| Crystal | Symmetry | Theory | Remark | Hole mass (harmonic mean over directions) [m_e] |
|---|---|---|---|---|
| InCu$_{2}$TlCl$_{6}$ | R$\bar{3}$ | DFT (PBEsol) | doubtful | 4.163 |
| C$_{7}$H$_{8}$N$_{4}$Te | P2$_{1}$ | r2SCAN+D3(BJ) | doubtful: the cell isn't fully relaxed | 4.758 |